Calculated properties

GaAlSTeSe (P1), P1 order with 36% unlike pairs / AM05 (remark: doubtful: it includes the strain energy of another functional's geometry) / energy relative to the P1 ordering with 71% unlike pairs 0.048 meV per atom